Mn-doped Σ3 (112)[1-10] symmetric tilt grain boundary of fcc Rh, 1.41 solute atoms per nm²
functional: RPBE
remark: the same calculation in r2SCAN missed its lab check; the solute's site lies off the boundary plane
segregation energy at the most favorable segregation site, referenced to the lowest-energy bulk Rh site (negative means segregation is favorable): -0.03 eV